Compound & Space group & System & Functional & Remark & Result \\
\hline
thermal ALD of ruthenium on the (10$\bar{1}$5) surface of Ru from (η6-ethylbenzene)(η4-1,3-cyclohexadiene)ruthenium(0), then O$_3$, then H$_2$ & - & doses: 10 Pa for 2 s then 100 Pa for 10 s then 100 Pa for 10 s, with 5 s purges, PhEt: ethylbenzene, chd: 1,3-cyclohexadiene & a mean-field microkinetic model on rev-vdW-DF2 (worse than guessing on published processes) & this model missed its lab check; every site acts as a step edge in the model; the precursor already loosens a ligand as it lands; the model has no sink for the precursor's carbon, so any that stays limits growth; by-products leave only because the model's crowding weakens their binding; unlimited, CVD-like growth from an endless supply of gas, with solid C favoured; the cycles swing, perhaps falsely, and their mean is taken & net Ru atom uptake per ALD cycle at 200 °C 46 atoms/nm² \\
interstitial C near the interface of SiO2 on the polar faces of 4H-SiC (model 3) & - & 1.3 Å into the amorphous SiO2 from interface 1, the Si face, (0001), of 4H-SiC against SiO2, bonded to 1 O + 1 Si at charge +2, bonded to 1 O + 2 Si at charge -2, Fermi level at the VBM of 4H-SiC, against graphite & hybrid DFT (HSE06) & one site in one model; includes a wider rearrangement of the stack; not checked against measurements & E^f (q = +2) 3.33 eV; E^f (q = +1) 3.21 eV; E^f (q = 0) 3.57 eV; E^f (q = -1) 6.55 eV; E^f (q = -2) 9.96 eV \\
bixbyite indium oxide & Ia$\bar{3}$ & carbon–gallium defect pair (CO–GaIn), charge +2, C1 symmetry, local vibrational mode: the highest of 3 found about its light atoms, an asymmetric O-C-O stretch & PBEsol at r2SCAN's lattice & its lab check passed, but had no case like this & wave number within the harmonic approximation 1444 cm⁻¹ \\
unsaturated Si bond on an Si atom bonded to one Ge, one O and one Si near the interface of HfO$_2$/SiO$_2$ on Si$_{0.5}$Ge$_{0.5}$(001) with the in-plane lattice constant of Si & - & 0.4 Å into the Si0.5Ge0.5 from interface 4, the lower (001) face of Si0.5Ge0.5 against SiO2, total charge 0, reaction: Si-H + H′2 → Si-H′ + HH′ & HSE06 + transition-state theory with a kT/h prefactor & one path at one site in one model; the products have a lower arrangement; this method missed its lab check & log10 of the backward rate constant in s⁻¹, including ZPE correction, at 125 °C -7.9; log10 of the backward rate constant in s⁻¹, including ZPE correction, at 400 °C 0.8 \\
CO adsorbed on AlN(0001), with three F for every four top Al atoms & - & coverage 1.00 per nm², intact & HSE06-D3//r2SCAN+rVV10 & not checked against measurements; the slab has an unscreened polarization field; a bond of the surface opens & binding energy to the surface (negative if bound) -1.12 eV \\
amorphous oxide of Ga and Zn in the atomic ratio 5:1 & - & Ga atom (bonded to 4 O; 3.57 Å from the defect) at interstitial H (charge -1; as a hydroxyl; nearest metals Ga at 2.4 Å, Ga at 2.6 Å, Zn at 2.7 Å, Ga at 3.0 Å and Ga at 3.2 Å) & DFT (r2SCAN) & such values missed their lab check; a learned potential made the glass; metals trap two of the electrons; includes a lasting rearrangement of the glass & ⁷¹Ga quadrupole coupling C_Q (eQV_zz/h) -17.7 MHz; quadrupole asymmetry parameter η 0.86 \\
RC for the gas-phase protolysis MoOF4 + (CH3)2NNH2 → MoO(CH3N(CH3)NH)F3 + HF & - & spin multiplicity 1 & ωB97X-D3(BJ) & - & H-F internuclear distance for the bond formed in going from reactants to products 2.11 Å; bond order (Mayer) of the H–F bond formed on going from reactants to products 0.00 \\
amorphous oxide of In and Ga in the atomic ratio 1:2 & - & O atom (bonded to 1 In and 2 Ga; 3.81 Å from the defect) at an O vacancy (charge +2; the missing O was bonded to 1 In and 2 Ga; nearest metals Ga at 2.0 Å, Ga at 2.1 Å, In at 2.2 Å, Ga at 3.3 Å and Ga at 3.5 Å) & HSE06 on r2SCAN geometries & such values missed their lab check; a learned potential made the glass & ¹⁷O quadrupolar coupling constant C_Q 5.06 MHz \\
the aqueous cleavage of the Si-C bond of SiF3-CH2NH2 (a cluster model of a low-k film, as made or after a plasma) by acid hydrolysis with H3O⁺ & - & 3 further explicit waters, etchant at 1 mol/L, an alternative to the lowest path found, associative path & PBE0-D3(BJ)/SMD//B3LYP-D4 & this method missed its lab check & activation free energy at 25 °C (largest rise from the reactants or any earlier minimum) 131.0 kJ mol⁻¹ \\
corundum (alumina) & - & hafnium–oxygen defect pair (Hf$_\text{Al}$–O$_\text{i}$), charge +2, spin 1/2, about C1 symmetry, nucleus: O with 4 Al at 1.88 to 2.08 Å and 1 O at 2.16 Å, 2.16 Å from the atom with the most spin & hybrid DFT (HSE06) & - & ¹⁷O principal hyperfine coupling constant (smallest in magnitude) 1.23 MHz; ¹⁷O A-tensor eigenvalue of intermediate magnitude 1.69 MHz; oxygen-17 hyperfine interaction tensor eigenvalue farthest from zero -124 MHz; core-polarisation term of the isotropic ¹⁷O HFCC 35.1 MHz \\
gas-phase conversion of Nb(NH$_2$)Cl$_4$ to Nb(NH$_2$)$_2$Cl$_3$ via protonolysis by NH$_3$ with release of HCl & - & - & CCSD(T)//ωB97X-D3(BJ) & the same calculation in ωB97M-V missed its lab check on transition metals' reaction enthalpies & ΔH of reaction at 298 K 43.0 kJ mol⁻¹ \\
interstitial O in amorphous InGaZnO4 (cooled at 3 K/ps) & - & mean over sites & DD-PBE0 + transition-state theory with r2SCAN prefactors & a learned potential made the glass; not checked against measurements; it may sooner change its charge at most sites; a lower hop is often missed & log10(rate/s⁻¹) of O-O bond migration to a new O pair, lowest barrier, q = 0, T = 100 °C -5.4; log10(rate/s⁻¹) of O-O bond migration to a new O pair, lowest barrier, q = 0, T = 250 °C -0.1; log10(rate/s⁻¹) of O-O bond migration to a new O pair, lowest barrier, q = 0, T = 400 °C 2.9 \\
MgF$_2$ (110) & - & reaction Mg* + 2 F* + N2H4(g) → Mg vacancy + MgF2(N2H4)(g) at a top Mg atom (originally bonded to 5 F), lateral cell area of 1.58 nm² & ωB97M-V//r2SCAN+rVV10 & not checked against measurements & overall reaction energy, normalized per atom removed 4.62 eV \\
CO on an initially clean (100) surface of TaC & - & non-dissociative adsorption, θ = 0.78 nm⁻² & vdW-DF2 & - & shortest adsorbate–surface C–Ta distance 2.20 Å \\
3C-silicon carbide & - & substitutional vanadium impurity at the silicon site, 3C polytype, charge -1, spin 1, about Td symmetry, nucleus: V with 4 C at 2.02 Å, part of the defect and with the most spin & hybrid DFT (HSE06) & transition-metal guests' couplings missed their lab check; the orbital term is left out, and may be large & ⁵¹V isotropic HFCC -68.7 MHz; axial anisotropy (A$_∥$ − A$_{iso}$)/2 of the ⁵¹V hyperfine tensor 0.00 MHz \\
C diffusion along the Σ17 (410)[001] symmetric tilt grain boundary in fcc Ag & - & - & DFT-PBEsol & the same calculation in r2SCAN missed its lab check & E$_a$ along [001], with any defect formation energy included 0.37 eV; E$_a$ along [1$\bar{4}$0], with any defect formation energy included 1.04 eV; change in diffusion activation energy from bulk to boundary (direction of lowest activation energy) -0.57 eV; ΔQ + E$_{seg}$ for the direction of lowest activation energy, with ΔQ = Q$_{gb}$ − Q$_{bulk}$ -1.26 eV \\
adsorbed AlI$_3$ on iPr-amd-precovered (1.2 nm⁻²) Al/Ni-terminated NiAl(110) & - & 1.64 nm² cell, iPr-amd: N,N'-diisopropylacetamidinate & rev-vdW-DF2 & this method missed its lab check on clean surfaces; a bond is so stretched that an adsorbate may be little more than its pieces; an adsorbed state may be short-lived; it may split as it lands & ΔE$_{ads}$ (negative for stable adsorption) -1.87 eV \\
BiSbTe$_3$ & P2/m & aluminum at an interstitial site (Al$_\text{i}$), alloy with ordered site occupancies & DD-RSH-CAM & this charge state isn't settled & Al–Te nearest-neighbour bond length for charge +3 2.57 Å; Al–Te nearest-neighbour bond length for charge +1 2.64 Å \\
clean (0001) surface of cobalt & - & surface Co atom (bonded to H and 9 Co; level with the adsorbate-free surface's top heavy atom; one of 4 alike) beside the adsorbed product of the step SiH3* → SiH2* + H* (earlier: SiH4 dissociates at its bond to H), θ = 1.19 nm⁻² & r2SCAN on r2SCAN+rVV10 geometries & the product may have lower forms & Co Bader charge (ground state) 0.07 e; QTAIM charge of Co in the presence of the core hole, including the hole's charge -0.06 e; m$_{spin}$ at the Co site (ground state) 1.84 μB; site-resolved Co spin moment after core-hole creation 0.48 μB \\
CoSi2 & Fm-3m & free-standing 1.24 nm thick (100) film, 9 atomic layers, both faces Si-terminated, with 7.1 O atoms/nm² adsorbed in an ordered layer on the top face & PBEsol on rescaled r2SCAN geometries & - & DOS(E$_F$) normalised by the number of atoms in the conductor 0.469 states/(eV atom) \\
oxidative addition IrH(PF$_3$)$_3$(g) + Si$_2$H$_6$(g) → IrH(SiH$_3$)$_2$(PF$_3$)$_3$(g) & - & - & ωB97X-D3(BJ) & - & net atomic charge of Ir in the product from Hirshfeld population analysis -0.20 e \\
monoclinic zirconia & P2$_1$/c & substitutional bismuth impurity at the zirconium site (BiZr), charge 0, spin 1/2, about C1 symmetry, nucleus: Zr with 7 O at 2.05 to 2.28 Å, 3.95 Å from the atom with the most spin & PBEsol on HSE06 geometries & this charge is never the stable one; the isotropic part is numerically unsure by about 3 MHz; the isotropic part lacks core polarization & isotropic ⁹¹Zr HFCC -2.87 MHz \\
tetragonal germanium dioxide & - & oxygen divacancy (VO–VO), charge +1, spin 1/2, about C2h symmetry, nucleus: O with 3 Ge at 1.88 to 1.93 Å, 1.93 Å from the atom with the most spin, mean of 2 alike & r2SCAN on HSE06 geometries & - & ¹⁷O quadrupole coupling constant 8.25 MHz; site spin magnetisation (Voronoi-cell integration) 0.001 electrons \\
dissociation of adsorbed Rh(cyclo[C(CH$_2$)CHCHCHCH]) into Rh* and cyclo[C(CH$_2$)CHCHCHCH]* on Rh(111) & - & - & harmonic transition-state theory on rev-vdW-DF2 & this method missed its lab check on barriers; an adsorbate's ring lies on the surface, and has nearly left its metal; the saddle has no imaginary mode on a rigid slab & log10 of the forward rate constant in s⁻¹ at 200 °C 8.7; log10 of the forward rate constant in s⁻¹ at 300 °C 9.5; log10 of the forward rate constant in s⁻¹ at 400 °C 10.0 \\